Calculated properties

## PbSe (Cmcm), neutral Se vacancy, Se-rich
r²SCAN+rVV10 results
ΔEf without atomic relaxation: 2.62 eV
total magnetic moment change ΔM: 0.0 μ_B

## MnPd12Ag3 (P4/mmm), neutral Pd vacancy, site 1d at 0.5 0.5 0.5, Pd-rich
r2SCAN results
ΔEf without atomic relaxation: 1.21 eV
total magnetic moment change ΔM: -0.8 μ_B

## HoPd2Ge2 (I4/mmm), neutral Ge monovacancy, Ge-rich
r2SCAN results
ΔEf without atomic relaxation: 2.10 eV
change in net magnetisation with 4f moments omitted: 0.0 μ_B

## Rh2Sn (Pnma), neutral Rh monovacancy, Rh-rich chemical potential, lattice site 4c, frac. coords. [0.17, 0.25, 0.57]
r2SCAN results
ΔEf without atomic relaxation: 0.93 eV

## ZnSnSb2 (I-42d), neutral Sb vacancy, Sb-rich
r²SCAN+rVV10 results
ΔEf without atomic relaxation: 2.70 eV

## TaW3 (Immm), neutral W monovacancy, W-rich chemical potential, lattice site 2c, frac. coords. [0.5, 0.5, 0]
r2SCAN results
ΔEf without atomic relaxation: 4.29 eV
total magnetic moment change ΔM: 0.0 μ_B

## In2AsSe (R-3m), neutral In monovacancy, In-rich
r2SCAN results
ΔEf without atomic relaxation: 1.27 eV

## V2O5 (Pnma), neutral vanadium monovacancy, V-rich chemical potential, lattice site 4c, frac. coords. [0.07, 0.25, 0.11]
r²SCAN+rVV10 results
ΔEf without atomic relaxation: 16.27 eV
total magnetic moment change ΔM: 1 μ_B